DFT results

Formula & Case & Method & Result \\
\hline
fourth transition state in the aqueous cleavage of the Si-O bond of Si(OH)F2-OSiH3 (a cluster model of SiO2) by water & 3 further explicit waters, in pure water, associative path; at this point: Si-O breaks & B3LYP-D4/C-PCM & Si-O distance (bond to the leaving group) 2.240 Å; magnitude of the imaginary frequency 145 cm-1 \\
first intermediate in the aqueous cleavage of the Si-O bond of Si(OH)3-OSiH3 (a cluster model of SiO2) by HF2⁻ with NH4⁺ & 3 further explicit waters, etchant at 1 mol/L, its parts already together, associative path; at this point: adduct & B3LYP-D4/C-PCM & Si-O distance (bond to the leaving group) 1.763 Å; Si-F distance (new bond) 1.730 Å; angle between the new bond and the bond to the leaving group 178 degrees \\